First-principles data

| Compound | System | Method | Remark | Result |
|---|---|---|---|---|
| single Cu adatom on Mo(110) covered by one pseudomorphic Pd layer | - | RPBE | not checked against measurements; the added element's arrangement is assumed | lowest hopping diffusion barrier 0.231 eV |
| CH3CH2I* → CH3CHI* + H* on Ir(111) | - | harmonic transition-state theory on r2SCAN+rVV10//rev-vdW-DF2 | the same calculation in rev-vdW-DF2 missed its lab check on barriers; a reactant or product has no intact minimum | log10 of the rate constant of the forward reaction in s⁻¹ at 200 °C 5.0; log10 of the rate constant of the forward reaction in s⁻¹ at 300 °C 6.3; log10 of the rate constant of the forward reaction in s⁻¹ at 400 °C 7.2; log10 of the reaction probability per incident gas molecule at 300 °C 0.0 |
| amorphous indium gallium zinc oxide with an atomic ratio of In:Ga:Zn = 3:2:1 | O atom (bonded to 2 In, 1 Ga and 1 Zn; 3.84 Å from the defect) at interstitial H (charge -1; as a hydroxyl; nearest metals Ga at 2.4 Å, Zn at 2.6 Å, In at 2.7 Å, Ga at 2.8 Å and In at 2.9 Å) | LAK on r2SCAN geometries | such values missed their lab check; a learned potential made the glass; it may ionize in a larger cell; metals trap two of the electrons, and in HSE06 such forms are almost never as stable as charge +1 | ¹⁷O NMR quadrupolar coupling parameter C_Q -1.55 MHz |
| tetragonal (P42/nmc) Hf0.5Zr0.5O2 with Mg on 3.12% of the cation sites and compensating vacancies on 1.56% of the O sites | clamped to the polar phase's (001) plane at -1% biaxial strain, in its own lowest orientation, one quasi-random Zr16Hf15MgO63 cell | r2SCAN+rVV10 | - | unit-cell volume per cation site 32.88 Å³; (σxx + σyy)/2 with z along the plane normal, tensile positive -3.2 GPa |
| SiF3-OSi(OH)3 + NH4⁺/F⁻ (aqueous Si–O cleavage, SiO2 cluster model) | reactants plus 3 explicit H2O, preformed etchant complex conc. 1 M, associative mechanism | ωB97M-V/SMD//B3LYP-D4 | this method missed its lab check | gas-phase electronic energy component of the Gibbs free energy of activation at 25 °C 88.3 kJ mol⁻¹; continuum solvation component of the Gibbs free energy barrier at 25 °C -55.7 kJ mol⁻¹; zero-point vibrational energy (ZPVE) contribution to the Gibbs energy of activation at 25 °C -0.5 kJ mol⁻¹; ΔH_therm contribution to ΔG‡(25 °C) -5.7 kJ mol⁻¹; entropic component of the activation free energy (−TΔS, 25 °C) 12.9 kJ mol⁻¹ |
| bare amorphous HfO2 surface | etch step *HfBr + HBr(g) → *HfBr-Br + H (on 1 O) (HBr splitting its H-Br bond; once the site has reacted with 1 HBr), simulation cell with a 1.19 nm² cross-section parallel to the surface | rev-vdW-DF2//r2SCAN+rVV10 | not checked against measurements; one patch of a glass that a learned potential made | adsorption energy of the reactant in the initial state, negative when bound -0.61 eV |
| Si-N bond-breaking reaction in wet etching of silicon nitride (modeled as a Si(NH2)3-NHSiH3 cluster) by aqueous OH⁻ with N(CH3)4⁺ | reactants plus 3 explicit H2O, preformed etchant complex conc. 1 M, associative mechanism | PBE0-D3(BJ)/SMD//B3LYP-D4 | this method missed its lab check | Gibbs free energy of the fourth intermediate (adduct) relative to the separated reactants at 25 °C 53.5 kJ mol⁻¹; Gibbs free energy at 25 °C of the fifth transition structure (breaking Si–N bond) referenced to the infinitely separated reactants 64.0 kJ mol⁻¹; ΔG of the product complex vs. separated reactants (25 °C) -24.9 kJ mol⁻¹ |
| amorphous In-Ga-Zn oxide (In:Ga:Zn = 1:2:1) | O atom (neighbours Ga at 1.87 Å (which has 4 O), Ga at 2.03 Å (6 O), Zn at 2.11 Å (4 O), In at 2.28 Å (4 O); 4.24 Å from the defect) at an O vacancy holding one H (charge 0; as H on metal; the missing O was bonded to 1 In and 2 Ga; nearest metals Ga at 1.9 Å, In at 2.6 Å, Ga at 2.7 Å, In at 3.0 Å and In at 3.6 Å) | LAK on r2SCAN geometries | a learned potential made the glass; this form is never the stable one in HSE06 | s-channel spin population in the atom's projector augmented-wave sphere 0.007 electrons; l = 1 projected spin population in the atom's PAW augmentation sphere 0.067 electrons |
| rearranged form of amorphous SiO2 with F | one impact of a neutral 50 eV Ar atom, incident along the normal, aimed at a point 0.1 Å from the middle of the widest gap between the top atoms, on a line that passes 1.84 Å from F 0.5 Å below the top and 1.56 Å from O 1.2 Å below the top, slab at 0 K, depths below the host's highest atom, negative above it | r2SCAN molecular dynamics | one trajectory, not a mean; a learned potential made the glass | projectile depth after 0.8 fs -2.16 angstrom; projectile depth after 5 fs -1.51 angstrom; projectile depth after 9.2 fs -0.87 angstrom; projectile depth after 13.5 fs -0.22 angstrom; projectile depth after 17.9 fs 0.43 angstrom; projectile depth after 22.5 fs 1.06 angstrom |
| CH3CH/RuAl(100) (Al-terminated) | - | optB88-vdW//rev-vdW-DF2 | the same calculation in rev-vdW-DF2 missed its lab check | formation energy (reference species: CH4(g), H2(g)) 1.67 eV |
| non-crystalline InGaZnO4 | nearest metal to an H on metal at an O vacancy holding one H (charge +1) | LAK on r2SCAN geometries | such values missed their lab check, which had only other elements; a learned potential made the glass; some sites aren't minima in HSE06; some sites include a lasting rearrangement of the glass | mean absolute nuclear quadrupole coupling constant C_Q of indium-115 across 9 sites where that atom is indium 254 MHz; minimum magnitude of the ¹¹⁵In quadrupolar coupling constant C_Q over 9 In sites 111 MHz; largest ¹¹⁵In NMR quadrupolar coupling magnitude C_Q among 9 sites where the atom in question is indium 392 MHz; 1σ dispersion in the magnitude of C_Q (e²qQ/h) for ¹¹⁵In over 9 indium sites 93 MHz; size of the quadrupole coupling C_Q of ¹¹⁵In (mean over the 4 sites where it's bonded to 4 O and 1 H) 292 MHz; size of the quadrupole coupling C_Q of ¹¹⁵In (mean over the 4 sites where it's bonded to 5 O and 1 H) 189 MHz |
| amorphous indium gallium zinc oxide with an atomic ratio of In:Ga:Zn = 2:1:1 | O atom (bonded to 2 In and 1 Ga at 1.83 to 2.17 Å), quenched structure 7, no defects | HSE06 on r2SCAN geometries | such values missed their lab check; a learned potential made the glass | ¹⁷O NMR quadrupolar coupling parameter C_Q 6.17 MHz |
| reaction MoI* + H* → Mo* + HI* on Mo/N-terminated β-Mo2N(001) | - | rev-vdW-DF2 | this method missed its lab check; only an estimate, as no saddle converged | activation energy relative to the separately adsorbed reactants 2.30 eV |
| gaseous (CH3)2NNH2 | 10 Pa in N2 diluent (100 Pa) | unimolecular rate theory on r2SCAN-D4//PBE0-D3(BJ) | the same calculation in ωB97M-V missed its lab check on main-group rates | log10 of an upper bound on the total one-step unimolecular decomposition rate in s⁻¹ at 100 °C -12.6; log10 of an upper bound on the total one-step unimolecular decomposition rate in s⁻¹ at 200 °C -6.3; log10 of an upper bound on the total one-step unimolecular decomposition rate in s⁻¹ at 300 °C -2.4; log10 of an upper bound on the total one-step unimolecular decomposition rate in s⁻¹ at 400 °C 0.1; temperature where the upper bound to the summed rate of one-step unimolecular decomposition pathways equals 0.01 s⁻¹ 315 °C |
| gas-phase dissociative ionization e⁻ + SiCl(OMe) → SiCl⁺ + OCH3 + 2 e⁻ | - | CCSD(T)//ωB97X-D3(BJ) | not checked against measurements | thermodynamic threshold (T = 0 K) 12.14 eV |
| amorphous Al2O3 surface with an OH density of 7.2 nm⁻² | reaction B2H6 → B2H6* (in which its B-H bond parts), cell footprint 1.11 nm² | rev-vdW-DF2//r2SCAN+rVV10 | r2SCAN+rVV10 missed its lab check on barriers; one patch of a glass that a learned potential made; the slab has a lower form | energy of the transition state with respect to the separated reactants -0.05 eV |